{"formula": "MoSTe", "sg": "No. 8", "case": "freestanding sheet, 1 layer", "xc": "rVV10", "remark": "doubtful", "conduction band minimum below the vacuum level [eV]": 4.32}
{"formula": "Ni₂GeSi(1 0 0) surface", "sg": "No. 4", "case": "13.7 Å film", "xc": "DFT (PBEsol)", "surface energy σ [J/m2]": 0.77}
{"formula": "WMoS₂Se₂", "sg": "No. 156", "case": "neutral vacancy on the Mo sublattice (V_{Mo}) (next to 6 Se), 36-atom cell", "xc": "r2SCAN+rVV10", "remark": "doubtful", "net spin magnetisation per cell [Bohr magnetons]": 0.277, "max. atomic spin moment ms [Bohr magnetons]": 0.032}
{"formula": "CdI2-type RhTe₂", "xc": "DFT (PBE)", "average DOS within approximately ±0.2 eV of the Fermi level [states/eV per atom]": 0.546, "average band velocity magnitude at EF [10⁵ m/s]": 6.354}
{"formula": "HfTaN₂(112̄0) surface", "sg": "No. 187", "case": "9.0 Å film", "xc": "r2SCAN meta-GGA", "average DOS within approximately ±0.2 eV of the Fermi level [states/eV per atom]": 0.421}
{"formula": "Li2TaNbO6", "sg": "R3", "case": "neutral Li interstitial, 40-atom cell", "xc": "DFT (PBE)", "remark": "doubtful", "net spin magnetisation per cell [Bohr magnetons]": 0.241, "max. atomic spin moment ms [Bohr magnetons]": 0.033}
{"formula": "WC-type MoP(112̄0) surface", "case": "9.7 Å film", "xc": "DFT-LDA", "workfunction [eV]": 4.62}
{"formula": "Al₂PAs", "sg": "No. 160", "case": "neutral vacancy on the P sublattice (V_{P}), 52-atom cell, from the pure elements", "xc": "DFT (PBEsol)", "remark": "doubtful: it includes the strain energy of another functional's geometry", "energy of formation [eV]": 3.92}
{"formula": "Y6Sc4InGaN12", "sg": "C2/m", "xc": "HSE06 hybrid DFT", "calculated band gap [eV]": 1.50}
{"formula": "WMo(0 1 0) surface", "sg": "No. 65", "case": "4.5 Å film", "xc": "r2SCAN meta-GGA", "surface energy σ [J/m2]": 3.14}
{"formula": "CoNiSbI(112̄0) surface", "sg": "No. 156", "case": "7.8 Å film", "xc": "DFT (PBEsol)", "calculated band gap [eV]": 0.00}
{"formula": "TiSn₂S₃Se₃", "sg": "No. 146", "case": "freestanding sheet, 1 layer", "xc": "HSE06 hybrid DFT", "remark": "doubtful", "ionization energy [eV]": 6.58}
{"formula": "beta-ZnPd", "sg": "No. 123", "case": "Pt dopant on a Pd site (Pt_{Pd}), 1 in 16", "xc": "DFT (PBE)", "length of lattice vector a [Å]": 2.911, "cell length c [Å]": 3.412, "⟨d⟩ from the doped site to its 12 NNs [Å]": 2.752, "volumetric strain based on volume per atom [%]": 0.068}
{"formula": "InBAs₂(112̄0) surface", "sg": "No. 160", "case": "5.7 Å film", "xc": "DFT-LDA", "ionization energy [eV]": 4.36}
{"formula": "beta-SbO₂(0 0 1) surface", "case": "3.9 Å film", "xc": "DFT (PBEsol)", "average nearest-neighbor distance ⟨dNN⟩ [Å]": 1.942, "extent of the slab's atomic coordinates along the surface normal [Å]": 2.438, "separation of the closest pair of atoms [Å]": 1.899}
{"formula": "Ga2SeS", "sg": "P-6m2", "xc": "PBE0", "calculated band gap [eV]": 2.61}
{"formula": "BaAlGe", "sg": "P-6m2", "case": "Ga substituting for Al, under +2.25% of biaxial strain in the (0001) plane (on the ordered crystal's own axes), 1 in 8", "xc": "DFT (PBE)", "energy of substitution [eV]": -0.18}
{"formula": "SnSSe", "sg": "No. 12", "case": "freestanding sheet, 2 layers", "xc": "HSE06@PBE", "ionization energy [eV]": 6.63}
{"formula": "gamma-MoC(112̄0) surface", "sg": "No. 187", "case": "4.3 Å film", "xc": "MACE-MPA-0 (machine-learned potential)", "surface energy σ [J/m2]": 3.13}
{"formula": "LaFeO3", "sg": "R-3c", "xc": "WC", "average DOS within approximately ±0.4 eV of the Fermi level [states/eV per atom]": 0.534, "spin polarization around the Fermi energy [%]": -61.19, "max. atomic spin moment ms [Bohr magnetons]": 2.524, "experiment": "LaFeO3 (Pnma): ordered moment 4.6 μB (for Fe)"}
{"formula": "Sc₂InGaN₄", "sg": "No. 25", "xc": "r2SCAN meta-GGA", "V/N [A^3/atom]": 11.3}
{"formula": "CuAuSn(0 0 1) surface", "sg": "No. 139", "case": "6.5 Å film", "xc": "DFT-LDA", "calculated band gap [eV]": 0.00}
{"formula": "HgZnSe₂", "sg": "No. 156", "xc": "DFT (PBE)", "V/N [A^3/atom]": 27.3}
{"formula": "HgZnS₂", "sg": "No. 156", "case": "neutral vacancy on the Zn sublattice (V_{Zn}) (site 2 of 3), 36-atom cell", "xc": "DFT (PBE)", "mean radial displacement of the defect's first coordination shell (positive outward) [Å]": 0.119, "displacement d_max of the most displaced host atom [Å]": 0.166}